DFT results

Within DFT-r2SCAN, the point defect Iᵢ in TiAl₃ (No. 139) (I_Al plus the kicked-out Al atom, p_HI = p_H₂ = 1 bar, competing compounds not considered) (remark: not checked against measurements; the lowest interstitial has a host atom off its site, which may take a high barrier to reach; a lower, broken-up form of the interstitial isn't counted) is found to have a log10 of the solubility in I atoms per host atom (100 °C) of -76.4, a log10 of the solubility in I atoms per host atom (400 °C) of -44.7 and a log10 of the solubility in I atoms per host atom (800 °C) of -29.9.
Within r²SCAN+rVV10 on rescaled r²SCAN geometries, interstitial I in PtAl2 (Fm-3m) (I takes a site of Pt and pushes that atom out, under 1 bar of I2, if no compound forms) (remark: not checked against measurements; the lowest interstitial has a host atom off its site, which may take a high barrier to reach; in the undisturbed crystal it would dissolve less, bind to vacancies much more strongly and perhaps move faster) is found to have a log10 of the solubility in I atoms per host atom (100 °C) of -32.1, a log10 of the solubility in I atoms per host atom (400 °C) of -19.6 and a log10 of the solubility in I atoms per host atom (800 °C) of -13.8.
Vacancy-trapped iodine in W (No. 223) (the lowest of the inequivalent W sites, equilibrium vacancy concentration, 1 bar I2, compound formation suppressed) was studied in DFT-r2SCAN (remark: not checked against measurements), where its log10 of the solubility in I atoms per host atom (100 °C) equals -75.0, its log10 of the solubility in I atoms per host atom (400 °C) equals -43.7 and its log10 of the solubility in I atoms per host atom (800 °C) equals -29.1.